DFT results

Q: What does PBEsol give for Au on In's site in zinc-blende InP (F-43m) (neutral, 2 unpaired electrons) (remark: from a small supercell, whose images affect the defect strongly; sensitive to a small gap between the defect's levels)?
A: The radial force constant k<sub>r</sub> between Au and each of its 4 nearest P neighbours is 4.0 eV/Å².